| crystal | space group | case | theory | remark | result |
|---|---|---|---|---|---|
| Cd2STe | R3m | on the lattice of Hg2STe | GGA-PBEsol | - | mean nearest-neighbor separation 2.616 Å; average distance from the Cd site to its 4 nearest neighbors 2.695 Å |
| stannite Cu2HgGeS4 | #121 | under uniaxial strain of +2.25% in the [110] direction, other dimensions fixed | r2SCAN meta-GGA | - | mean nearest-neighbor separation 2.317 Å; shortest bond length from Ge to its first coordination sphere 2.261 Å; maximum distance from Ge to its first-shell neighbors 2.268 Å |
| CuO | R-3m | on the lattice of NiO | GGA-PBEsol | - | mean nearest-neighbor separation 2.060 Å; average distance from the Cu site to its 6 nearest neighbors 2.060 Å |
| TiSi3C4 | #156 | at the lattice parameters of ZrSi3C4 | GGA-PBEsol | - | mean nearest-neighbor separation 1.943 Å; average distance from the Ti site to its 4 nearest neighbors 2.040 Å |
| KNbO3 | #38 | applied [100]–[010] shear of +1.5% | GGA-PBEsol | doubtful | mean nearest-neighbor separation 2.077 Å; maximum distance from K to its first-shell neighbors 2.960 Å |
| MgCd3S2Se2 | #38 | (010) in-plane biaxial strain of +2.4%, no out-of-plane cell relaxation | GGA-PBEsol | - | mean nearest-neighbor separation 2.563 Å; shortest bond length from Se to its first coordination sphere 2.622 Å; maximum distance from Se to its first-shell neighbors 2.652 Å |
| Ni4N | #215 | (001) in-plane biaxial strain of +2%, no out-of-plane cell relaxation | GGA-PBEsol | - | mean nearest-neighbor separation 1.748 Å; shortest bond length from Ni to its first coordination sphere 1.748 Å; maximum distance from Ni to its first-shell neighbors 1.748 Å |
| BiSBr | - | sheet, -1.5% biaxial strain in its plane | GGA-PBEsol | - | mean nearest-neighbor separation 2.811 Å; separation of the outermost nuclei along the surface normal 6.628 Å; shortest bond length from Bi to its first coordination sphere 2.772 Å; maximum distance from Bi to its first-shell neighbors 2.889 Å |
| Ta2Ru2Ni3Si8 | R3m | +1.5% biaxial strain in the (0001) plane, other dimensions held | GGA-PBEsol | - | mean nearest-neighbor separation 2.416 Å; shortest bond length from Si to its first coordination sphere 2.359 Å; maximum distance from Si to its first-shell neighbors 2.984 Å |
| Ag2PdO2 | Immm | +2.25% shear strain between [010] and [001] | GGA-PBEsol | - | mean nearest-neighbor separation 2.125 Å; shortest bond length from Ag to its first coordination sphere 2.246 Å; maximum distance from Ag to its first-shell neighbors 2.254 Å |
| CrHfCN | #6 | at the lattice parameters of CrTiCN | GGA-PBEsol | - | mean nearest-neighbor separation 2.029 Å; average distance from the Hf site to its 6 nearest neighbors 2.147 Å |
| Pb2TiHfO6 | #25 | - | DFT-LDA | - | mean nearest-neighbor separation 2.023 Å; lattice parameter along the a axis 3.979 Å; length of lattice vector b 7.866 Å; lattice parameter c 4.152 Å |
| WMoTe4 | P-6m2 | +3.6% shear strain between [1-100] and [0001] | rev-vdW-DF2 | - | mean nearest-neighbor separation 2.730 Å; shortest bond length from Mo to its first coordination sphere 2.727 Å; maximum distance from Mo to its first-shell neighbors 2.735 Å |
| ZrTiO4 | C2/m | -1.5% biaxial strain in the (001) plane, other dimensions held | GGA-PBE | - | mean nearest-neighbor separation 1.965 Å; shortest bond length from Ti to its first coordination sphere 1.932 Å; maximum distance from Ti to its first-shell neighbors 1.992 Å |
| PtNi3Si4 | #146 | under uniaxial strain of +2.4% in the [0001] direction, other dimensions fixed | DFT-LDA | - | mean nearest-neighbor separation 2.364 Å; shortest bond length from Si to its first coordination sphere 2.341 Å; maximum distance from Si to its first-shell neighbors 3.001 Å |
| low cristobalite (SiO2) | - | under uniaxial strain of +2% in the [110] direction, other dimensions fixed | GGA-PBEsol | - | mean nearest-neighbor separation 1.620 Å; shortest bond length from Si to its first coordination sphere 1.620 Å; maximum distance from Si to its first-shell neighbors 1.620 Å |
| zinc-blende ZnS | F-43m | +2% biaxial strain in the (111) plane, other dimensions held | GGA-PBE | - | mean nearest-neighbor separation 2.376 Å; shortest bond length from S to its first coordination sphere 2.376 Å; maximum distance from S to its first-shell neighbors 2.394 Å |
| Bi2As4SeTe8 | #8 | at the lattice parameters of Bi2Sb4SeTe8 | r²SCAN+D3(BJ) | - | mean nearest-neighbor separation 2.839 Å; average distance from the As site to its 6 nearest neighbors 2.967 Å |
| ReMoO6 | - | nanosheet | GGA-PBE | - | mean nearest-neighbor separation 1.811 Å; separation of the outermost nuclei along the surface normal 6.318 Å; lattice parameter along the a axis 3.760 Å; length of lattice vector b 3.784 Å; average distance from the Re site to its 5 nearest neighbors 1.870 Å |
| ZnWO4 | #13 | under uniaxial strain of +1.5% in the [100] direction, other dimensions fixed | GGA-PBEsol | - | mean nearest-neighbor separation 1.885 Å; shortest bond length from Zn to its first coordination sphere 2.049 Å; maximum distance from Zn to its first-shell neighbors 2.212 Å |
| ordered Zr0.25Ti0.75Si2 | #38 | under uniaxial strain of +1.6% in the [010] direction, other dimensions fixed | r2SCAN meta-GGA | - | mean nearest-neighbor separation 2.517 Å; shortest bond length from Ti to its first coordination sphere 2.602 Å; maximum distance from Ti to its first-shell neighbors 2.981 Å |
| In3GaPSb3 | Amm2 | on the lattice of In3GaAsSb3 | r2SCAN meta-GGA | - | mean nearest-neighbor separation 2.639 Å; average distance from the P site to its 4 nearest neighbors 2.629 Å |
| ZnSe | - | at the lattice parameters of ZnS | r2SCAN meta-GGA | - | mean nearest-neighbor separation 2.334 Å; average distance from the Se site to its 4 nearest neighbors 2.334 Å |
| LaBr2 | - | sheet, +2% biaxial strain in its plane | GGA-PBE | - | mean nearest-neighbor separation 3.076 Å; separation of the outermost nuclei along the surface normal 3.739 Å; shortest bond length from La to its first coordination sphere 3.076 Å; maximum distance from La to its first-shell neighbors 3.076 Å |